Simulation summary

## amorphous Ga2O3, Ga atom (neighbours O at 1.83, 1.87 and 1.87 Å; H at 1.69 Å; nearest metal Ga at 2.99 Å; 1.69 Å from the defect) at an O vacancy holding one H (charge +1; as H on metal; the missing O was bonded to 3 Ga; nearest metals Ga at 1.7 Å, Ga at 1.9 Å, Ga at 2.8 Å, Ga at 2.9 Å and Ga at 3.2 Å)
LAK on r²SCAN geometries results
remark: such values missed their lab check; a learned potential made the glass; the sign means little, as η is near 1
gallium-71 quadrupolar coupling C_Q: -10.4 MHz
EFG tensor asymmetry: 0.93

## monoclinic hafnium dioxide (P21/c, monoclinic), W–vacancy defect pair (W_Hf–V_O), charge -1, spin 3/2, on the O site with 3 Hf at a mean 2.08 Å, about C1 symmetry, nucleus: W with 5 O at 2.02 to 2.68 Å, part of the defect and with the most spin
PBEsol on HSE06 geometries results
spin density integrated over the atom's Voronoi cell: 1.955 electrons

## α-cristobalite SiO2(101) with 4.9 Q³ silanols/nm², O atom (in C2H6O3P; bonded to P; accepting 2 H bonds from O) of the adsorbed product of the step O-H* + PO(OMe)3 → O-PO(OMe)2* + MeOH, surface concentration Γ = 0.61 nm⁻²
r²SCAN+rVV10 results
remark: the product may have lower forms
d_O-P: 1.48 Å
minimum H···A hydrogen-bond distance with this atom as acceptor A and O as donor: 1.69 Å
Δz above the uppermost heavy atom of the adsorbate-free surface: 0.9 Å

## hydroxylated (-111)-oriented monoclinic ZrO2 surface with 4.5 × 10¹⁴ bridging OH/cm², band of the Zr-O stretch of O bonded to Mo and three Zr (mixed with the Mo-O stretch of O bonded to Mo and three Zr; Zr-O stretch of O bonded to Mo and Zr; one mode per cell) at the reacting site after the step O-H* + MoO2Cl2 → O-MoO2Cl* + HCl, A_cell = 1.3 nm²
rev-vdW-DF2 results
remark: not checked against measurements; the product may have lower forms; less sure, as it couples to atoms that were held
surface-normal component of the infrared intensity per cell: 1.5 km/mol

## H-capped Si(111) (one H per top Si) after extra H uptake of 10.4 per nm², recoil ejection of H from the surface, outermost H coordinated to 1 Si of the surface, kicked straight out along the normal, lateral cell area 1.15 nm², 0 K
PBEsol on r²SCAN geometries results
remark: the same calculation in r2SCAN missed its lab check on differences between elements' cohesive energies
single-point removal energy of neutral H with no geometry optimization: 3.68 eV

## cubic PtAl2 (platinum dialuminide) (Fm-3m, cubic), C diffusing interstitially, resting state: C_Pt + kicked-out Pt
PBEsol + harmonic transition-state theory on rescaled r²SCAN geometries and vibrations results
remark: not checked against measurements; the lowest interstitial has a host atom off its site, which may take a high barrier to reach; in the undisturbed crystal it would dissolve less, bind to vacancies more strongly and perhaps move faster
log10 diffusivity (m²/s, T = 100 °C): -28.2
log10 diffusivity (m²/s, T = 400 °C): -18.9
log10 diffusivity (m²/s, T = 800 °C): -14.6
diffusion E_a (local Arrhenius slope, 400 °C): 1.55 eV
log₁₀ of the diffusivity prefactor in m²/s at 400 °C: -7.3

## aqueous oxidation of the Si-Si bond of Si(OH)3-SiH2PH2 (a cluster model of phosphorus-doped silicon) by H2O2, microsolvated by 3 additional H2O, c(etchant) = 1 mol/L, oxidation in multiple steps
B3LYP-D4/C-PCM results
remark: this method missed its lab check
Gibbs free energy increase at 25 °C between the two points that define the ωB97M-V barrier: 87.7 kJ mol⁻¹

## 4H-carborundum, P–P defect pair (P_C–P_Si), 4H polytype, charge +1, spin 1/2, on the hexagonal site of C and the quasi-cubic site of Si, about Cs symmetry, nucleus: P with 3 C at 1.79 to 1.80 Å and 1 P at 2.20 Å, part of the defect and with the most spin
HSE06 results
remark: this charge is never the stable one
spin density integrated over the atom's Voronoi cell: 0.267 electrons
s contribution to the site's PAW-sphere spin magnetisation: 0.008 electrons
PAW-sphere p spin population of the atom: 0.123 electrons
d contribution to the site's PAW-sphere spin magnetisation: 0.036 electrons

## MoBr3* → MoBr2* + Br* on Si-terminated Mo3Si(110) with 17.7 Si/nm² preadsorbed, lateral cell area: 1.35 nm²
harmonic transition-state theory on r²SCAN+rVV10//rev-vdW-DF2 results
remark: the same calculation in rev-vdW-DF2 missed its lab check on clean surfaces' barriers; the surface itself rearranges; an adsorbed state may be short-lived; the search may have missed a lower arrangement of the layer
log10 of the forward rate coefficient in s⁻¹ at 200 °C: 11.2
log10 of the forward rate coefficient in s⁻¹ at 300 °C: 11.4
log10 of the forward rate coefficient in s⁻¹ at 400 °C: 11.5

## cluster of 3 platinum atoms on the molybdenum (110) surface with half a monolayer of oxygen ordered (2×1) in threefold hollow sites, lowest energy found, reactions with the surface allowed
RPBE results
remark: the same calculation in r2SCAN+rVV10 missed its lab check; it reacts with the surface, and a lower structure may well be missing
formation energy per atom relative to the bulk metal: -0.15 eV
binding energy per atom relative to free atoms (positive = bound): 4.98 eV

## a-InGaZnO (In:Ga:Zn = 4:1:1), O atom (bonded to 3 In and 1 Ga; 2.87 Å from the defect) at an O vacancy holding one H (charge +1; as H on metal; the missing O was bonded to 2 In, 1 Ga and 1 Zn; nearest metals Ga at 1.9 Å, In at 2.3 Å, Zn at 2.5 Å, In at 2.7 Å and In at 3.9 Å)
r2SCAN results
remark: such values missed their lab check; a learned potential made the glass
¹⁷O quadrupolar coupling constant C_Q: -5.60 MHz
EFG tensor asymmetry: 0.56

## a-InGaZnO (In:Ga:Zn = 2:3:1), O atom (bonded to 1 In, 1 Ga and 1 Zn; 3.40 Å from the defect) at an O vacancy holding one H (charge +1; as H on metal; the missing O was bonded to 2 In and 2 Ga; nearest metals Ga at 1.9 Å, In at 2.3 Å, Ga at 2.5 Å, In at 2.8 Å and Ga at 3.6 Å)
HSE06 on r²SCAN geometries results
remark: such values missed their lab check; a learned potential made the glass
¹⁷O quadrupolar coupling constant C_Q: 4.86 MHz

## amorphous In-Ga-Zn oxide (In:Ga:Zn = 3:2:1), Ga atom (bonded to 4 O; 3.25 Å from the defect) at an O vacancy (charge +2; the missing O was bonded to 1 In, 2 Ga and 1 Zn; nearest metals In at 2.3 Å, Zn at 2.4 Å, Ga at 2.6 Å, Ga at 2.7 Å and Ga at 3.1 Å)
r2SCAN results
remark: not checked against measurements; a learned potential made the glass; without the cell's charged background, about 0.2 eV higher per unit of positive charge; with the core hole its sign may differ
Ga 1s binding energy shift in the initial-state approximation, relative to the Ga mean in the pristine film: 0.01 eV
ΔE_B(Ga 1s, initial state) with respect to the same site in the defect-free cell: -0.03 eV

## the reaction Ru(PhEt)(chd)* → Ru(chd)* + PhEt* on Ru(0001) precovered with 3.8 NH per nm², 1.59 nm² cell, PhEt: ethylbenzene, chd: 1,3-cyclohexadiene
harmonic transition-state theory on rev-vdW-DF2 results
remark: this method missed its lab check on clean surfaces' barriers; any barrier to entering the layer is left out; may be too fast, as any rise to the separated fragments isn't counted
log10 of the reactive sticking probability at 300 °C, assuming no blocking by the layer: -3.2

## hydroxyl-covered (0001) face of alpha-Al2O3 with 15.3 bridged OH groups/nm², those unreacted O-H bonds that were held in place (19 per cell) around the step O-H* + SiH3(NSi2H6) → O-SiH3* + disilazane, A_cell = 1.4 nm²
finite-field PBEsol results
remark: not checked against measurements; the product may have lower forms; each bond is taken as a local mode
total IR intensity of their stretching modes after the reaction step (electric field normal to the surface): 112 km/mol

## a-InGaZnO (In:Ga:Zn = 5:1:6), Zn atom (bonded to 4 O; 3.76 Å from the defect) at interstitial H (charge -1; as H on metal; nearest metals Zn at 1.7 Å, In at 1.9 Å, Zn at 2.2 Å, Zn at 3.3 Å and Zn at 3.3 Å)
r2SCAN results
remark: such values missed their lab check; a learned potential made the glass; usually not the lowest form at this charge
⁶⁷Zn quadrupole coupling constant (C_Q): 14.5 MHz
EFG tensor asymmetry: 0.65